Simulation summary

PdAu3 [I4/mmm], (110) surface by DFT (r2SCAN) => surface energy 1.25 J/m^2
La8Ge5Te(121) surface [I-4] by DFT (r2SCAN) => surface energy 0.91 J/m^2
monoclinic copper germanium sulfide(010) surface by DFT (r2SCAN) => surface energy 0.48 J/m^2
chalcopyrite ZnGeSb2(101) surface by DFT (r2SCAN) => surface energy 0.62 J/m^2
tetragonal copper chromite(001) surface [I41/amd] by DFT (r2SCAN) (remark: may be polar) => surface energy 1.26 J/m^2
Ag2Au3(100) surface [P4/m] by DFT (r2SCAN) => surface energy 1.10 J/m^2
Ba2LuBiO6 [R-3], (11-20) surface by DFT (r2SCAN) => surface energy 1.22 J/m^2
LiNbO3-type ZnSnO3 [R3c], (01-12) surface by DFT (r2SCAN) (remark: may be polar) => surface energy 1.59 J/m^2
MgMo3S4 [P1], (010) surface by DFT (r2SCAN) (remark: may be polar) => surface energy 0.64 J/m^2
Fe7Co2(10-16) surface [P-3m1] by DFT (r2SCAN) => surface energy 2.79 J/m^2
CaGaAs(210) surface [Pnma] by DFT (r2SCAN) => surface energy 0.68 J/m^2
monocalcium aluminate(10-1) surface [P21] by DFT (r2SCAN) => surface energy 1.17 J/m^2